First-principles data

(11-20) CoCu surface in P-6m2, 7.5 Å thick film
functional: PBE
work function: 4.41 eV

InGa3P4 in Cm
functional: PBE
CBM effective mass: 0.11 m_0

orthorhombic PtSi in Pnma, -2% biaxial strain in the (001) plane
functional: LAK
average DOS within approximately ±0.4 eV of the Fermi level: 0.251 states/eV per atom

KNaMg2F6 in P4/mmm, Cs(K), 1 in every 4 substituted
functional: PET-OMat-S (machine-learned potential)
substitution energy E_sub: 0.69 eV

MoSSe in P-3m1, 2D slab, 1 monolayer
functional: LDA
remark: doubtful: it includes the strain energy of another functional's geometry
formation energy: -0.86 eV/atom

(11-20) GeSi2 surface in P-3m1, 7.8 Å thick hydrogen-passivated film
functional: PBEsol
IP: 4.62 eV

H2Zn4AsPO10 in P1
functional: PBEsol
alloy formation enthalpy from the P-1 parent compounds HZn2PO5 and HZn2AsO5: 1.837 meV per atom

MnP-type PdGe in Pnma, (100) surface, 5.9 Å film
functional: PBE
surface energy σ: 1.24 J/m²

(11-20) ordered InP0.5As0.5 surface in R3m, 6.4 Å thick film
functional: r²SCAN
remark: doubtful: it includes the strain energy of another functional's geometry
surface energy σ: 0.67 J/m²

(110) YPdGe surface in F-43m, 4.5 Å thick film
functional: PBEsol
work function: 3.23 eV

(001) C11b MoSi2 surface, 11.8 Å thick film
functional: LDA (VWN)
remark: doubtful: it includes the strain energy of another functional's geometry
surface energy σ: 2.63 J/m²

1T-VTe2, 2D slab, number of layers: 3
functional: PBE+D3(BJ)
nearest-neighbor distance averaged over all atoms: 2.674 Å
thickness between the outermost atoms: 16.36 Å
mean interlayer distance: 6.442 Å